r²SCAN-D4//ωB97X-D3(BJ) run on gas-phase dissociative electron attachment e⁻ + SiH3(SiMe3) → SiH3⁻ + SiMe3 (remark: not checked against measurements) finished: thermochemical threshold energy at 0 K = 1.83 eV
scalar-relativistic CCSD(T) run on an isolated pair of neutral Zr and Nb atoms, lowest electronic state found, head-on collision, by centre-of-mass energy (remark: not checked against measurements) finished: distance of closest approach (at 1 eV) = 1.708 Å, distance of closest approach (at 3 eV) = 1.656 Å, distance of closest approach (at 10 eV) = 1.537 Å, distance of closest approach (at 30 eV) = 1.368 Å, distance of closest approach (at 100 eV) = 1.135 Å, distance of closest approach (at 300 eV) = 0.907 Å
r²SCAN with a full core hole run on a-In₂O₃, O atom (neighbours In at 2.13 Å (which has 5 O), In at 2.24 Å (5 O), In at 2.29 Å (5 O), In at 2.52 Å (6 O); 2.71 Å from the defect) at an O vacancy (charge +2; the missing O was bonded to 3 In; nearest metals In at 2.2 Å, In at 2.4 Å, In at 2.6 Å, In at 3.2 Å and In at 3.6 Å), 1 eV broadening, energies calibrated against the measured ZnO peak (remark: not checked against measurements; a learned potential made the glass) finished: peak cross-section of the O K-edge absorption (1st of 4 peaks) = 1.08 Mb, peak cross-section of the O K-edge absorption (2nd of 4 peaks) = 0.76 Mb, peak cross-section of the O K-edge absorption (3rd of 4 peaks) = 0.69 Mb, peak cross-section of the O K-edge absorption (4th of 4 peaks) = 0.40 Mb
ωB97M-V/SMD//B3LYP-D4 run on aqueous cleavage of the As-O bond of As(OH)2-OAs(OH)2 (a cluster model of the native oxide of a III-V compound of As) by HF2⁻, explicit solvation by 3 extra waters, 1 molar etchant, direct channel, not via an adduct (remark: this method missed its lab check) finished: gas-phase electronic part of the Gibbs energy barrier at 25 °C = -107.2 kJ/mol, continuum solvation part of the Gibbs energy barrier at 25 °C = 108.0 kJ/mol, zero-point part of the Gibbs energy barrier at 25 °C = 3.8 kJ/mol, thermal enthalpy part of the Gibbs energy barrier at 25 °C = 0.5 kJ/mol, entropic (-TΔS) part of the Gibbs energy barrier at 25 °C = 53.7 kJ/mol
r²SCAN molecular dynamics run on Si(100)-(2×1), with one NH2 and one H on each dimer, and every NH2 on the same side of the row, recoil ejection of H from the surface, H recoil perpendicular to and away from the surface, outermost site, 1 H–N surface bond, cell area 1.18 nm², 0 K (remark: this method missed its lab check on differences between elements' cohesive energies) finished: threshold recoil energy = 5.30 eV, ratio of the threshold recoil energy to the frozen-atom removal energy = 1.14
RPBE on r²SCAN+rVV10 geometries run on short-circuited Ru(0001)/Hf₀.₅Zr₀.₅O₂(111)/Ru(0001) capacitor with a polar Pca2_1 film, 6 cation planes thick, ordered alloy, hcp Ru strained to fit the film, abrupt single-domain model, polarization counted from cubic fluorite, with Ta in place of all the outermost cations and 1/2 O added for each outermost cation at its top interface (remark: not checked against measurements) finished: difference between the polarities in the two interfaces' mean electron barrier (polarized up minus down) = -0.12 eV, energy difference between the polarities (polarized up minus down) = -0.47 J/m²
r²SCAN run on a-In-Ga-Zn-O (In:Ga:Zn = 1:3:2) containing an H_i defect, Δμ = 0 relative to ½H₂, EF = CBM, sample 5 with 168 atoms (remark: a learned potential made the glass; not checked against measurements) finished: formation energy at the most stable site (charge +1) = -1.09 eV, formation energy at the most stable site (charge -1, counting only the hydride at -1) = 0.79 eV
RPBE//r²SCAN+rVV10 run on initially clean wurtzite ZnO (10-10) with 4.5 O per nm² replaced by F at 2 F per O, removal of one surface atom as ZnF2(g), 1.34 nm² surface cell (remark: not checked against measurements; an upper bound) finished: removal energy (at the easiest site found, with any ligands taken from the surface) = 2.05 eV
r²SCAN on HSE06 geometries run on bixbyite yttrium(III) oxide, F atom occupying an O lattice site, charge 0, spin 1/2, about C1 symmetry, nucleus: Y with 6 O at 2.24 to 2.37 Å, 3.67 Å from the atom with the most spin (remark: this charge is never the stable one) finished: net spin on the atom (in its Voronoi cell) = 0.128 electrons
transition-state theory on rev-vdW-DF2//r²SCAN+rVV10 (no better than guessing on published processes) run on bare Cu(111) versus methylated amorphous SiO₂ (SiOCH model) with 2.8 Si-CH₃ per nm² and 1.4 OH per nm², initial uptake of SiH2I2 after the inhibitor aniline (100 Pa; a full layer wherever it stays), p_precursor = 10 Pa (remark: this method missed its lab check on sticking probabilities; first steps on ideal surfaces, not a film's selectivity; one patch of a glass that a learned potential made; the slab may have a lower form; this approach missed its lab check on selectivity; uptake on SiOCH is rough) finished: log10 of the uptake rate on Cu(111) over that on SiOCH (250 °C) = 10.0, log10 of the uptake rate on Cu(111) over that on SiOCH (400 °C) = 9.0, log10 of the uptake rate on Cu(111) over that on SiOCH (550 °C) = 8.4
ωB97M-V//ωB97X-D3(BJ) run on NH₂⁻ formation from gaseous WO₂(NH₂)₂ by electron-induced ion-pair dissociation, leaving WO₂(NH₂)⁺ (remark: not checked against measurements) finished: thermochemical threshold energy at 0 K = 12.38 eV
harmonic transition-state theory on optB88-vdW//rev-vdW-DF2 run on the reaction CH3OH* → CH2OH* + H* on Si-terminated Mo3Si(110) (remark: the same calculation in rev-vdW-DF2 missed its lab check on barriers; the barrier may be too low, as DFT didn't follow the whole path) finished: log10 of the forward rate constant in s⁻¹ (200 °C) = -0.6, log10 of the forward rate constant in s⁻¹ (300 °C) = 1.7, log10 of the forward rate constant in s⁻¹ (400 °C) = 3.4, log10 of the backward rate constant in s⁻¹ (300 °C, per site at unit coverages) = 5.5, log10 of the reaction probability per collision from the gas (300 °C) = -8.4